According to TDDFT on the F centre (PBE0, in an embedded cluster), zincblende magnesium oxide has a band-averaged optical absorption energy of the F centre calculated with TD-DFT of 4.34 eV, a lowest F-center absorption energy (TDDFT) of 4.341 eV and a splitting of the F-center band components at the TD-DFT level of 0.00 eV. According to DFT-r2SCAN, the (100) surface of CuZnAuSiSe2S2 in P21 (remark: on (100), next to Au) has an Ea(H2(g) dissociative adsorption, r2SCAN) of 0.538 eV, a r2SCAN final-state (FS) energy of H2 split into neighbouring adsorbates of 0.23 eV and a r2SCAN transition-state energy for H2 dissociation of 0.54 eV. According to r2SCAN+rVV10, orthorhombic As7In32P24Pt(111) in Cmm2, No. 35 has a γ_surf of 0.80 J/m^2. At the DFT-r2SCAN level, tetragonal Ga2Hf(001) in I41/amd, No. 141 shows a γ_surf of 1.41 J/m^2. According to DFT-r2SCAN, a neutral vacant N site (Va_N) in orthorhombic CdN4Zr6 in Cmcm, No. 63 has a change in total cell magnetization due to one vacancy of 0.00 Bohr magnetons. According to r2SCAN+rVV10, rhombohedral CdIn4SSb4 in R3m, No. 160 has a ρ of 5.51 g/cm3, a decomposition energy (negative if stable) of 36 meV/atom and an E_coh of 2.90 eV per atom. At the DFT-r2SCAN level, orthorhombic Cu10MgY in Pmmm, No. 47 shows a ρ of 7.37 g/cm3, a decomposition energy (negative if stable) of 31 meV/atom, an E_coh of 3.83 eV per atom and a Fermi-level density of states of 0.38 per eV per atom. According to GW (G0W0@r2SCAN), pyrochlore yttrium hafnate in Fd-3m, No. 227 has a calculated bandgap of 5.40 eV. According to DFT-r2SCAN, Ba3Cu4As4 in Immm has a ρ of 6.62 g/cm3, a decomposition energy (negative if stable) of 143 meV/atom, an E_coh of 3.65 eV per atom and a Fermi-level density of states of 0.13 per eV per atom. At the DFT-r2SCAN level, orthorhombic B4CrNi2 in Immm, No. 71 shows a formation energy per atom of -0.29 eV per atom. According to DFT-HSE06, tetragonal calcium peroxide in I4/mmm, No. 139 has a calculated bandgap of 5.04 eV. At the r2SCAN+U level, Sc2TiO5 in Cmc21 shows a formation energy per atom of -3.71 eV per atom.